Computed values

## Cu2ZrSeS2 (C2/m, monoclinic)
r2SCAN results
mean Bader atomic volume of copper: 13.4 Å^3
mean Bader atomic volume of zirconium: 12.9 Å^3
mean Bader atomic volume of selenium: 27.3 Å^3
mean Bader atomic volume of sulfur: 24.4 Å^3

## Rb2C2 (Pnma, orthorhombic)
r2SCAN results
computed band gap: 4.0 eV